Hg₂Mn₃O₈ [No. 12] by PBEsol → mean distance from the Hg site to its 5 nearest neighbours 2.326 Å